Simulation summary

According to r²SCAN, RhGe in Pnma has a phonon-limited resistivity at 300 K along the most conductive direction (r2SCAN, with any spin-orbit correction) of 20.99 micro-ohm cm.
According to r²SCAN, Ni2CuB in C2/m has a phonon-limited resistivity at 300 K along the most conductive direction (r2SCAN, with any spin-orbit correction) of 7.39 micro-ohm cm.
At the r²SCAN level, LaRuSi in P4/nmm shows a phonon-limited resistivity at 300 K along the most conductive direction (r2SCAN, with any spin-orbit correction) of 44.04 micro-ohm cm.
According to r²SCAN, Sc4PdZn3 in Im-3m (spin-orbit: if heavy) has a phonon-limited resistivity at 300 K along the most conductive direction (r2SCAN, with any spin-orbit correction) of 39.01 micro-ohm cm, a resistivity along the most resistive direction divided by that along the least resistive (r²SCAN, any spin-orbit correction included) of 1.00, a r2SCAN Ziman electron-phonon resistivity at 77 K, SOC-corrected where applicable of 6.86 micro-ohm cm, a temperature coefficient of resistivity (TCR) due to electron-phonon scattering at 300 K of 0.357 % per K, a r2SCAN Drude scattering time τ of electrons at 300 K, including any SOC correction of 12.2 fs and an ωp (r2SCAN + SOC correction, if any) of 3.21 eV.
According to r²SCAN, Zr2InN in P6_3/mmc has a phonon-limited resistivity at 300 K along the most conductive direction (r2SCAN, with any spin-orbit correction) of 29.59 micro-ohm cm.
At the r²SCAN level, TiVGaC in P-3m1 shows a phonon-limited resistivity at 300 K along the most conductive direction (r2SCAN, with any spin-orbit correction) of 30.28 micro-ohm cm.
According to r²SCAN, PdAl2 in Fm-3m has a phonon-limited resistivity at 300 K along the most conductive direction (r2SCAN, with any spin-orbit correction) of 6.37 micro-ohm cm.
According to r²SCAN, Ba5ScO6 in C2/m has a phonon-limited resistivity at 300 K along the most conductive direction (r2SCAN, with any spin-orbit correction) of 42.32 micro-ohm cm.